Task: estimate the CHGNet 0.3.0 (machine-learned potential) result for MgCd3F8 (Pm-3m) (remark: doubtful: the cell and its end members may not have kept one structure).
Answer: enthalpy of mixing ΔH$_{mix}$ from the Fm$\bar{3}$m end members CdF$_2$ and MgF$_2$ 29.11 meV atom⁻¹

Q: What does r²SCAN+rVV10 give for the $\mathrm{Pb_{Li}}$ defect in LiHS (Ama2) (1-in-16 replacement) (remark: doubtful: it includes the strain energy of another functional's geometry)?
A: The ΔE$_{sub}$ is 3.74 eV.

Task: estimate the LDA result for MoVS$_2$Se$_2$ (P$\bar{6}$m2).
Answer: DOS near E$_F$ (about ±0.4 eV) 0.465 states/eV per atom and largest on-site spin moment 0.000 Bohr magnetons

Task: estimate the HSE06@PBE result for a (010)-oriented film of InI (~12 Å thick).
Answer: calculated minimum direct band gap 1.968 eV

Q: What does GGA-PBE give for the (11-20) surface of Ga2AlP2As (P3m1) (7.8 Å film)?
A: The electron affinity χ is 4.11 eV.

Task: estimate the GGA-PBEsol result for Pt substituting for Ag (site 3 of 4) in AuAg9In2 (P4/mmm) (5.56% Pt) (remark: doubtful).
Answer: DOS near E$_F$ (about ±0.4 eV) 0.277 states/eV per atom

Task: estimate the r²SCAN result for a (111)-oriented film of Fe$_3$Pt (~9 Å thick).
Answer: net magnetization 2.36 μB/atom

Task: estimate the r²SCAN+D3(BJ) result for a 2D slab of stibnite Sb$_2$S$_3$ (Pnma) (1 ML).
Answer: cleaving energy 0.47 J m⁻²

Q: What does HSEsol give for the (10$\bar{1}$0) surface plane of NiAs-type MgTe (P6$_3$/mmc) (thickness t = 18.3 Å)?
A: The calculated electronic band gap is 1.77 eV.
Experiment gives bulk MgTe (zincblende, F-43m) a band gap of 3.4 eV (direct, low temperature).

Q: What does GGA-PBE give for the (10$\bar{1}$0) surface plane of AuCuSb$_2$ (P$\bar{3}$m1) (thickness t = 3.7 Å)?
A: The calculated electronic band gap is 0.00 eV.

Task: estimate the revPBE+D3(BJ) result for Mg substituting for In in InGaS2 (P-6m2) (1 in 8) (remark: doubtful: the moment doesn't fit the electron count, so bands are partly filled on this k-mesh).
Answer: total spin moment per cell 0.555 Bohr magnetons and largest on-site spin moment 0.090 Bohr magnetons

Task: estimate the GGA-PBEsol result for BaSr3Si4N8 (Cm).
Answer: volumetric mass density 4.620 g/cm³, mean nearest-neighbour (NN) spacing 1.953 Å, length of lattice vector a 11.10 Å, cell parameter along the b axis 5.528 Å, c 7.319 Å and conventional unit cell angle β 90.48 degrees

Task: estimate the GGA-PBEsol result for the (001) surface plane of altaite (PbTe) (thickness t = 12.9 Å) (remark: doubtful: the k-points may have missed a band edge, or a crossing of bands).
Answer: electron affinity χ 3.56 eV
Experimentally, PbTe (cubic, Fm-3m) has an electron affinity of 4.6 eV (298 K).

Q: What does GGA-PBEsol give for the (100) surface of Ga3SbS4 (I4/mmm) (5.4 Å film)?
A: The work function Φ is 4.02 eV.

Task: estimate the vdW-DF-cx result for the (100) surface plane of BiCuSeO (P4/nmm) (thickness t = 5.8 Å) (remark: doubtful: it includes the strain energy of another functional's geometry).
Answer: surface energy 0.88 J m⁻²

Task: estimate the GGA-PBE result for the (11$\bar{2}$0) surface plane of ordered Ga$_{0.5}$Al$_{0.5}$Sb (R3m) (thickness t = 6.6 Å).
Answer: surface energy 0.52 J m⁻²

Task: estimate the GGA-PBE result for a (11$\bar{2}$0)-oriented film of TaN (~9 Å thick, outermost Ta replaced by V).
Answer: DOS near E$_F$ (about ±0.2 eV) 0.309 states/eV per atom, electron spin polarization in an energy window around E$_F$ 2.47 % and largest on-site spin moment 1.258 Bohr magnetons

Q: What does GGA-PBE give for the $\mathrm{V_{P}}$[0] defect (site 6 of 6) in In$_5$AlP$_6$ (Pm) (24-atom supercell) (remark: doubtful)?
A: The total spin moment per cell is 0.479 Bohr magnetons and the largest on-site spin moment is 0.053 Bohr magnetons.

Task: estimate the r²SCAN result for a 2D slab of 3R-NbS$_2$ (R3m) (1 ML).
Answer: work function Φ 6.18 eV

Q: What does LDA give for the $\mathrm{V_{Se}}$[0] defect in sulvanite-type Cu$_3$TaSe$_4$ (32-atom supercell, elemental reference states) (remark: doubtful: it includes the strain energy of another functional's geometry)?
A: The ΔE$_f$ is 4.29 eV.

Task: estimate the RPBE result for the $\mathrm{Y_{La}}$ defect in LiLaSb$_2$ (P4/nmm) (1-in-8 replacement) (remark: doubtful).
Answer: DOS near E$_F$ (about ±0.4 eV) 0.244 states/eV per atom

Q: What does GGA-PBE give for the (11$\bar{2}$0) surface plane of PdPtF$_6$ (R$\bar{3}$) (thickness t = 5.3 Å)?
A: The DOS near E$_F$ (about ±0.2 eV) is 1.377 states/eV per atom.

Q: What does PET-MAD-S 1.6 (machine-learned potential) give for WMo$_2$Si$_6$ (C222) (remark: without LO-TO splitting)?
A: The maximum zone-center phonon frequency (no LO-TO splitting) is 417 cm⁻¹.

Task: estimate the rVV10 result for a (110)-oriented film of AlAs (~8 Å thick, outermost As replaced by P).
Answer: calculated electronic band gap 1.23 eV